Computed values

C3 Mo1 Ti2 (#62), (001) slab, terminated by a half layer of Ti2C2 over Mo
functional: r²SCAN
Δz of surface C (positive away from the slab center): -0.14 Å
Δz of surface Ti (positive away from the slab center): -0.20 Å